DFT results

With r²SCAN+U, we obtain for Lu2NiTiO6 (R3, rhombohedral) a maximum atomic magnetic moment μ_max of 1.69 Bohr magnetons, a saturation magnetisation μ_0M_s of 0.00 T and an energy of the lowest non-ferromagnetic order relative to the ferromagnetic state of -1 meV per magnetic atom.

Calculations on V2Ni3Si (R-3m) with DFT (r2SCAN) yield a maximum atomic magnetic moment μ_max of 1.59 Bohr magnetons, a saturation magnetisation μ_0M_s of 0.00 T, an absolute DOS spin polarization at EF of 0.0 % and an energy of the lowest non-ferromagnetic order relative to the ferromagnetic state of -12 meV per magnetic atom.

With r²SCAN+rVV10, we obtain for Ba2CuO2Cl2 (P21/m) a maximum atomic magnetic moment μ_max of 0.49 Bohr magnetons, a saturation magnetisation μ_0M_s of 0.00 T and an energy of the lowest non-ferromagnetic order relative to the ferromagnetic state of -88 meV per magnetic atom.

In the lab, YbCrO3 (Pnma) shows an ordered moment of 2.8 μB (for Cr, 4.2 K). With r²SCAN+U, we obtain for YbCrO3 orthochromite a maximum atomic magnetic moment μ_max of 2.33 Bohr magnetons, a saturation magnetisation μ_0M_s of 0.00 T and an energy of the lowest non-ferromagnetic order relative to the ferromagnetic state of -33 meV per magnetic atom.

With DFT (r2SCAN), we obtain for Zr2CoAl3 (P63/mmc, hexagonal) a maximum atomic magnetic moment μ_max of 1.24 Bohr magnetons, a saturation magnetisation μ_0M_s of 0.30 T, an absolute DOS spin polarization at EF of 7 % and an energy of the lowest non-ferromagnetic order relative to the ferromagnetic state of 37 meV per magnetic atom.

With r²SCAN+U, we obtain for Ba2ScWO6 (I4/mmm, tetragonal) a maximum atomic magnetic moment μ_max of 0.41 Bohr magnetons, a saturation magnetisation μ_0M_s of 0.00 T and an energy of the lowest non-ferromagnetic order relative to the ferromagnetic state of -35.1 meV per magnetic atom.

With DFT (r2SCAN), we obtain for NaMn2N2 (I4/mmm, tetragonal) a maximum atomic magnetic moment μ_max of 2.96 Bohr magnetons, a saturation magnetisation μ_0M_s of 0.00 T, an absolute DOS spin polarization at EF of 0.0 % and an energy of the lowest non-ferromagnetic order relative to the ferromagnetic state of -362.7 meV per magnetic atom.

With r²SCAN+rVV10, we obtain for MgUF6 (R-3, rhombohedral) a maximum atomic magnetic moment μ_max of 1.67 Bohr magnetons, a saturation magnetisation μ_0M_s of 0.20 T and an energy of the lowest non-ferromagnetic order relative to the ferromagnetic state of 0.0 meV per magnetic atom.